Relaxed structures from a DFT study of P on S's site at the Zn core of the 30° Shockley partial in ZnS (F-43m)

They can include metastable forms and reference structures, such as a clean host or a free molecule. Learned potentials proposed many of the starting structures, and made any amorphous part.

The defect in the perfect supercell (PS287Zn288, charge -1), relaxed in r2SCAN:
576
Lattice="19.8046 -18.672 0 19.8046 18.672 0 0 0 15.2456" pbc="T T T"
S 19.808 -16.336 0
Zn 22.005 -15.56 0
S 15.403 -13.226 0
S 22.006 -13.225 0
Zn 17.602 -12.451 0
Zn 24.207 -12.446 0
S 11 -10.114 0
S 17.604 -10.115 0
S 24.205 -10.114 0
Zn 13.201 -9.34 0
Zn 19.805 -9.337 0
S 13.202 -7.004 0
S 19.803 -7.003 0
S 26.405 -7.002 0.001
Zn 8.8 -6.225 0
Zn 15.403 -6.227 0
Zn 22.007 -6.224 -0.001
S 8.802 -3.891 0
S 15.402 -3.893 0
S 22.001 -3.89 0
S 28.586 -3.883 0.019
S 35.234 -3.884 0.005
Zn 4.401 -3.112 0
Zn 11.002 -3.114 0
Zn 17.603 -3.115 -0.001
S 4.403 -0.778 0
S 11.002 -0.781 0
S 17.603 -0.781 0
S 24.204 -0.778 0
S 30.793 -0.762 0.019
S 37.417 -0.775 0
Zn -0.001 -0.001 0.001
Zn 6.602 0 0
Zn 13.203 -0.002 0
Zn 19.805 -0.001 -0.001
S 6.602 2.332 0
S 13.203 2.33 0
S 19.802 2.333 -0.001
S 26.404 2.334 0
S 33.006 2.334 0.001
Zn 8.802 3.112 0
Zn 15.403 3.11 0
Zn 22.004 3.112 -0.001
S 8.801 5.441 0
S 15.403 5.44 0.001
S 22.002 5.446 -0.001
S 28.603 5.449 0
Zn 11.003 6.224 0.001
Zn 17.6 6.228 -0.001
Zn 24.203 6.224 -0.001
Zn 30.805 6.22 -0.001
S 11.002 8.548 0
S 17.6 8.558 -0.001
S 24.203 8.559 -0.001
Zn 13.206 9.334 0.006
Zn 19.797 9.34 -0.001
Zn 26.402 9.336 -0.001
S 13.205 11.642 0.005
S 19.802 11.672 -0.001
S 26.404 11.671 0
Zn 21.998 12.45 0
Zn 15.381 12.463 -0.001
S 22.009 14.783 0.001
Zn 17.605 15.557 0.006
Zn 18.7 -15.565 1.904
S 18.704 -13.228 1.906
S 25.307 -13.225 1.906
Zn 14.301 -12.453 1.905
Zn 20.903 -12.45 1.905
S 14.302 -10.115 1.906
S 20.904 -10.115 1.906
S 27.508 -10.112 1.905
Zn 16.503 -9.339 1.906
Zn 23.106 -9.335 1.905
Zn 29.712 -9.324 1.9
S 9.901 -7.003 1.905
S 16.502 -7.004 1.906
S 23.103 -7.003 1.906
S 29.708 -6.998 1.902
Zn 12.101 -6.227 1.905
Zn 18.704 -6.227 1.905
Zn 25.309 -6.222 1.902
Zn 31.916 -6.209 1.888
S 5.503 -3.889 1.906
S 12.102 -3.892 1.905
S 18.701 -3.893 1.905
S 25.289 -3.889 1.912
S 31.897 -3.884 1.927
Zn 7.702 -3.112 1.906
Zn 14.303 -3.115 1.905
Zn 20.904 -3.113 1.904
Zn 27.498 -3.113 1.905
Zn 34.096 -3.126 1.888
S 1.104 -0.777 1.907
S 7.703 -0.779 1.906
S 14.303 -0.781 1.906
S 20.902 -0.779 1.905
S 27.498 -0.773 1.911
S 34.103 -0.782 1.901
Zn 3.301 0.001 1.906
Zn 9.903 -0.001 1.906
Zn 16.504 -0.002 1.905
Zn 23.107 -0.001 1.903
Zn 29.704 0.007 1.905
Zn 36.298 -0.01 1.9
S 3.303 2.335 1.906
S 9.902 2.331 1.906
S 16.503 2.33 1.906
S 23.102 2.334 1.905
S 29.699 2.348 1.912
S 36.307 2.331 1.905
Zn 5.502 3.114 1.906
Zn 12.103 3.111 1.906
Zn 18.703 3.113 1.905
Zn 25.306 3.111 1.903
Zn 31.905 3.106 1.902
S 12.103 5.44 1.907
S 18.702 5.445 1.905
S 25.302 5.447 1.905
S 31.905 5.447 1.906
Zn 7.704 6.23 1.904
Zn 14.304 6.22 1.909
Zn 20.901 6.226 1.904
Zn 27.504 6.224 1.904
S 14.306 8.544 1.912
S 20.902 8.559 1.904
S 27.503 8.56 1.905
Zn 16.499 9.341 1.906
Zn 23.101 9.337 1.905
Zn 29.705 9.334 1.905
S 16.503 11.669 1.905
S 23.104 11.671 1.905
Zn 18.696 12.45 1.906
Zn 25.302 12.449 1.905
S 18.717 14.783 1.912
Zn 20.908 15.56 1.909
S 19.804 -16.339 3.811
Zn 22.003 -15.561 3.811
S 15.402 -13.229 3.811
S 22.006 -13.226 3.811
Zn 17.601 -12.453 3.811
Zn 24.207 -12.446 3.811
S 11 -10.114 3.811
S 17.603 -10.117 3.811
S 24.207 -10.113 3.811
Zn 13.201 -9.34 3.811
Zn 19.804 -9.339 3.811
Zn 26.41 -9.33 3.809
S 13.201 -7.004 3.811
S 19.802 -7.004 3.812
S 26.406 -6.999 3.811
Zn 8.8 -6.225 3.811
Zn 15.402 -6.228 3.811
Zn 22.006 -6.225 3.811
Zn 28.614 -6.217 3.805
S 8.803 -3.891 3.811
S 15.401 -3.893 3.811
S 21.995 -3.891 3.813
S 28.598 -3.885 3.815
S 35.207 -3.889 3.81
Zn 4.402 -3.111 3.812
Zn 11.003 -3.113 3.811
Zn 17.602 -3.115 3.81
Zn 24.198 -3.111 3.813
Zn 30.808 -3.114 3.812
S 4.404 -0.777 3.812
S 11.003 -0.78 3.811
S 17.602 -0.782 3.811
S 24.198 -0.776 3.813
S 30.799 -0.773 3.815
S 37.407 -0.779 3.81
Zn 6.602 0.001 3.812
Zn 13.204 -0.002 3.811
Zn 19.804 -0.001 3.81
Zn 26.403 0.001 3.811
Zn 33.003 -0.011 3.804
S 6.603 2.335 3.812
S 13.203 2.33 3.812
S 19.802 2.333 3.81
S 26.399 2.339 3.813
S 33.004 2.331 3.811
Zn 8.803 3.115 3.811
Zn 15.405 3.109 3.812
Zn 22.003 3.113 3.81
Zn 28.601 3.117 3.813
Zn 35.203 3.104 3.809
S 8.803 5.447 3.811
S 15.405 5.439 3.814
S 22.002 5.447 3.81
S 28.601 5.454 3.813
Zn 11.004 6.23 3.811
Zn 17.603 6.226 3.811
Zn 24.203 6.225 3.81
Zn 30.805 6.221 3.811
S 11.002 8.559 3.81
S 17.604 8.556 3.812
S 24.203 8.56 3.81
Zn 13.205 9.343 3.81
Zn 19.801 9.338 3.811
Zn 26.402 9.337 3.81
S 13.202 11.669 3.81
S 19.805 11.67 3.812
S 26.405 11.672 3.811
Zn 22.001 12.448 3.811
Zn 15.399 12.45 3.809
S 22.011 14.782 3.814
Zn 17.597 15.556 3.81
Zn 19.799 18.668 3.811
Zn 18.7 -15.565 5.717
S 18.704 -13.228 5.717
S 25.307 -13.225 5.717
Zn 14.3 -12.454 5.717
Zn 20.904 -12.45 5.717
S 14.301 -10.117 5.717
S 20.905 -10.115 5.717
S 27.507 -10.112 5.717
Zn 9.9 -9.337 5.717
Zn 16.502 -9.341 5.717
Zn 23.107 -9.335 5.717
Zn 29.711 -9.328 5.717
S 9.901 -7.002 5.717
S 16.501 -7.005 5.717
S 23.104 -7.002 5.717
S 29.706 -6.998 5.717
Zn 12.101 -6.226 5.717
Zn 18.703 -6.227 5.717
Zn 25.31 -6.221 5.717
Zn 31.912 -6.22 5.717
S 5.505 -3.889 5.717
S 12.102 -3.892 5.717
S 18.698 -3.893 5.717
S 25.297 -3.888 5.717
S 31.904 -3.889 5.717
Zn 7.703 -3.111 5.717
Zn 14.303 -3.115 5.717
Zn 20.898 -3.113 5.717
Zn 27.504 -3.111 5.717
Zn 34.105 -3.118 5.717
S 1.1 -0.778 5.717
S 7.704 -0.778 5.717
S 14.303 -0.782 5.717
S 20.899 -0.778 5.717
S 27.498 -0.773 5.717
S 34.103 -0.779 5.717
Zn 3.298 0 5.717
Zn 9.903 0.001 5.717
Zn 16.505 -0.004 5.717
Zn 23.101 0.001 5.717
Zn 29.704 0 5.717
Zn 36.301 -0.008 5.717
S 3.301 2.334 5.717
S 9.903 2.334 5.717
S 16.505 2.328 5.717
S 23.099 2.336 5.717
S 29.7 2.34 5.717
S 36.306 2.331 5.717
Zn 5.501 3.114 5.717
Zn 12.104 3.115 5.717
Zn 18.704 3.112 5.717
Zn 25.301 3.114 5.717
Zn 31.904 3.105 5.717
S 12.103 5.445 5.717
S 18.704 5.444 5.717
S 31.904 5.444 5.717
S 25.301 5.45 5.717
Zn 7.704 6.229 5.717
Zn 14.304 6.227 5.717
Zn 20.903 6.225 5.717
Zn 27.501 6.228 5.717
S 14.303 8.555 5.717
S 20.904 8.558 5.717
S 27.502 8.563 5.717
Zn 16.501 9.339 5.717
Zn 23.102 9.337 5.717
S 16.503 11.67 5.717
S 23.106 11.67 5.717
Zn 18.699 12.449 5.717
Zn 25.304 12.449 5.717
S 18.706 14.782 5.717
Zn 20.901 15.559 5.717
S 19.804 -16.339 7.623
Zn 22.003 -15.561 7.623
S 15.402 -13.229 7.623
S 22.006 -13.226 7.623
Zn 17.601 -12.453 7.623
Zn 24.207 -12.446 7.623
S 11 -10.114 7.622
S 17.603 -10.117 7.622
S 24.207 -10.113 7.623
Zn 13.201 -9.34 7.622
Zn 19.804 -9.339 7.622
Zn 26.41 -9.33 7.624
S 13.201 -7.004 7.623
S 19.802 -7.004 7.622
S 26.406 -6.999 7.623
Zn 8.8 -6.225 7.623
Zn 15.402 -6.228 7.623
Zn 22.006 -6.225 7.623
Zn 28.614 -6.217 7.629
S 8.803 -3.891 7.623
S 15.401 -3.893 7.623
S 21.995 -3.891 7.621
S 28.598 -3.885 7.619
S 35.207 -3.889 7.624
Zn 4.402 -3.111 7.621
Zn 11.003 -3.113 7.623
Zn 17.602 -3.115 7.624
Zn 24.198 -3.111 7.621
Zn 30.808 -3.114 7.622
S 4.404 -0.777 7.622
S 11.003 -0.78 7.622
S 17.602 -0.782 7.623
S 24.198 -0.776 7.621
S 30.799 -0.773 7.619
S 37.407 -0.779 7.624
Zn 6.602 0.001 7.622
Zn 13.204 -0.001 7.622
Zn 19.804 -0.001 7.624
Zn 26.403 0.001 7.623
Zn 33.003 -0.011 7.629
S 6.603 2.335 7.622
S 13.203 2.33 7.622
S 19.802 2.333 7.624
S 26.399 2.339 7.621
S 33.004 2.331 7.623
Zn 8.803 3.115 7.622
Zn 15.405 3.109 7.622
Zn 22.003 3.113 7.624
Zn 28.601 3.117 7.62
Zn 35.203 3.104 7.624
S 8.803 5.447 7.623
S 15.405 5.439 7.62
S 22.002 5.447 7.624
S 28.601 5.454 7.621
Zn 11.004 6.23 7.623
Zn 17.603 6.226 7.622
Zn 24.203 6.225 7.624
Zn 30.805 6.221 7.623
S 11.002 8.559 7.624
S 17.604 8.556 7.622
S 24.203 8.56 7.624
Zn 13.205 9.342 7.624
Zn 19.801 9.338 7.622
Zn 26.402 9.337 7.624
S 13.202 11.669 7.623
S 19.805 11.67 7.622
S 26.405 11.672 7.623
Zn 22.001 12.448 7.622
Zn 15.399 12.45 7.625
S 22.011 14.782 7.62
Zn 17.597 15.556 7.624
Zn 19.799 18.669 7.623
Zn 18.7 -15.565 9.529
S 18.704 -13.228 9.528
S 25.307 -13.225 9.528
Zn 14.301 -12.453 9.529
Zn 20.903 -12.45 9.528
S 14.302 -10.115 9.528
S 20.904 -10.115 9.528
S 27.508 -10.112 9.529
Zn 16.503 -9.339 9.528
Zn 23.106 -9.335 9.529
Zn 29.712 -9.324 9.534
S 9.901 -7.003 9.528
S 16.502 -7.004 9.528
S 23.103 -7.003 9.528
S 29.708 -6.998 9.532
Zn 12.101 -6.227 9.528
Zn 18.704 -6.227 9.528
Zn 25.309 -6.222 9.532
Zn 31.917 -6.209 9.546
S 5.503 -3.889 9.528
S 12.102 -3.892 9.528
S 18.701 -3.893 9.529
S 25.289 -3.889 9.522
S 31.897 -3.884 9.507
Zn 7.702 -3.112 9.528
Zn 14.303 -3.115 9.529
Zn 20.904 -3.113 9.53
Zn 27.498 -3.113 9.529
Zn 34.096 -3.126 9.546
S 1.104 -0.777 9.527
S 7.703 -0.779 9.528
S 14.303 -0.781 9.528
S 20.902 -0.779 9.529
S 27.498 -0.773 9.522
S 34.103 -0.782 9.532
Zn 3.301 0.001 9.528
Zn 9.903 -0.001 9.528
Zn 16.504 -0.002 9.529
Zn 23.107 -0.001 9.531
Zn 29.704 0.007 9.529
Zn 36.298 -0.01 9.534
S 3.303 2.335 9.528
S 9.902 2.331 9.528
S 16.503 2.33 9.528
S 23.102 2.334 9.529
S 29.699 2.348 9.522
S 36.307 2.331 9.529
Zn 5.502 3.114 9.528
Zn 12.103 3.111 9.528
Zn 18.703 3.113 9.529
Zn 25.306 3.111 9.531
Zn 31.905 3.106 9.532
S 12.103 5.44 9.527
S 18.702 5.445 9.529
S 25.302 5.447 9.529
S 31.905 5.447 9.528
Zn 7.704 6.23 9.529
Zn 14.304 6.22 9.525
Zn 20.901 6.226 9.529
Zn 27.504 6.224 9.53
S 14.306 8.544 9.522
S 20.902 8.559 9.529
S 27.503 8.56 9.529
Zn 16.499 9.341 9.528
Zn 23.101 9.337 9.529
Zn 29.705 9.334 9.529
S 16.503 11.669 9.529
S 23.104 11.671 9.529
Zn 18.696 12.45 9.528
Zn 25.302 12.449 9.529
S 18.717 14.783 9.522
Zn 20.908 15.56 9.525
S 19.808 -16.336 11.434
Zn 22.005 -15.56 11.434
S 15.403 -13.226 11.434
S 22.006 -13.226 11.434
Zn 17.602 -12.451 11.434
Zn 24.207 -12.446 11.434
S 11 -10.114 11.434
S 17.604 -10.115 11.434
S 24.205 -10.114 11.433
Zn 13.201 -9.34 11.434
Zn 19.805 -9.337 11.434
Zn 26.409 -9.33 11.436
S 13.202 -7.004 11.434
S 19.803 -7.003 11.434
S 26.405 -7.002 11.433
Zn 8.8 -6.225 11.434
Zn 15.403 -6.227 11.434
Zn 22.007 -6.224 11.434
S 8.802 -3.891 11.434
S 15.402 -3.893 11.434
S 22.001 -3.89 11.434
S 28.586 -3.883 11.414
S 35.234 -3.884 11.429
Zn 4.401 -3.112 11.434
Zn 11.002 -3.114 11.434
Zn 17.603 -3.115 11.434
Zn 24.209 -3.114 11.437
S 4.403 -0.778 11.433
S 11.002 -0.781 11.434
S 17.603 -0.781 11.434
S 24.204 -0.778 11.434
S 30.793 -0.762 11.415
S 37.417 -0.775 11.434
Zn -0.001 -0.001 11.433
Zn 6.602 0 11.434
Zn 13.203 -0.002 11.434
Zn 19.805 -0.001 11.435
Zn 26.414 -0.006 11.438
S 6.602 2.332 11.434
S 13.203 2.33 11.434
S 19.802 2.333 11.434
S 26.404 2.334 11.434
S 33.006 2.334 11.433
Zn 8.802 3.112 11.434
Zn 15.403 3.11 11.434
Zn 22.004 3.112 11.435
Zn 28.608 3.109 11.437
Zn 35.202 3.106 11.436
S 8.801 5.441 11.434
S 15.403 5.44 11.433
S 22.002 5.446 11.435
S 28.603 5.449 11.434
Zn 11.003 6.224 11.433
Zn 17.6 6.228 11.434
Zn 24.203 6.224 11.435
Zn 30.805 6.22 11.434
S 11.002 8.548 11.434
S 17.6 8.558 11.435
S 24.203 8.559 11.435
Zn 13.206 9.334 11.428
Zn 19.797 9.34 11.434
Zn 26.402 9.336 11.434
S 13.205 11.642 11.429
S 19.802 11.672 11.435
S 26.404 11.671 11.434
Zn 21.998 12.45 11.434
Zn 15.381 12.463 11.435
S 22.009 14.783 11.433
Zn 17.605 15.557 11.428
Zn 28.619 -6.208 11.45
Zn 30.839 -3.135 11.493
Zn 32.996 -0.018 11.45
Zn 18.707 -15.557 13.34
S 18.707 -13.222 13.34
S 25.303 -13.231 13.34
Zn 14.301 -12.453 13.34
Zn 20.907 -12.446 13.34
S 14.302 -10.115 13.34
S 20.905 -10.113 13.34
S 27.498 -10.126 13.34
Zn 16.503 -9.339 13.34
Zn 23.108 -9.334 13.34
Zn 29.701 -9.337 13.34
S 9.901 -7.003 13.34
S 16.503 -7.004 13.34
S 23.105 -7.001 13.34
S 29.699 -7.029 13.34
Zn 12.101 -6.227 13.34
Zn 18.705 -6.226 13.34
Zn 25.312 -6.221 13.34
Zn 31.907 -6.153 13.34
S 5.503 -3.89 13.34
S 12.102 -3.892 13.34
S 18.702 -3.892 13.34
S 25.303 -3.889 13.34
P 31.906 -3.89 13.34
Zn 7.701 -3.113 13.34
Zn 14.303 -3.115 13.34
Zn 20.905 -3.114 13.34
Zn 27.527 -3.124 13.34
Zn 34.039 -3.136 13.34
S 1.104 -0.777 13.34
S 7.702 -0.779 13.34
S 14.303 -0.781 13.34
S 20.903 -0.779 13.34
S 27.509 -0.78 13.34
S 34.13 -0.763 13.34
Zn 3.3 -0.001 13.34
Zn 9.902 -0.001 13.34
Zn 16.504 -0.002 13.34
Zn 23.108 -0.002 13.34
Zn 29.725 -0.016 13.34
Zn 36.307 0.005 13.34
S 3.301 2.333 13.34
S 9.902 2.33 13.34
S 16.503 2.33 13.34
S 23.103 2.334 13.34
S 29.703 2.335 13.34
S 36.316 2.345 13.34
Zn 5.5 3.11 13.34
Zn 12.103 3.111 13.34
Zn 18.703 3.113 13.34
Zn 25.307 3.109 13.34
Zn 31.906 3.104 13.34
S 12.102 5.44 13.34
S 18.701 5.445 13.34
S 25.303 5.446 13.34
S 31.905 5.446 13.34
Zn 7.699 6.22 13.34
Zn 14.303 6.224 13.34
Zn 20.901 6.226 13.34
Zn 27.505 6.223 13.34
S 14.302 8.547 13.34
S 20.901 8.559 13.34
S 27.503 8.559 13.34
Zn 16.494 9.347 13.34
Zn 23.1 9.337 13.34
Zn 29.705 9.334 13.34
S 16.498 11.673 13.34
S 23.103 11.671 13.34
Zn 25.302 12.448 13.34
Zn 18.69 12.453 13.34
S 18.712 14.785 13.34
Zn 20.904 15.56 13.34
Zn 26.409 -9.33 15.244
Zn 28.619 -6.208 15.229
Zn 24.209 -3.115 15.243
Zn 30.839 -3.135 15.187
Zn 26.414 -0.006 15.242
Zn 32.996 -0.018 15.229
Zn 28.608 3.109 15.243
Zn 35.202 3.106 15.243
